Q: What does DFT (PBEsol) give for ordered Al0.75Ga0.25N [Pm-3m] (pressure: 6 GPa) (remark: without LO-TO splitting)?
A: The top optical phonon is 698 cm⁻¹.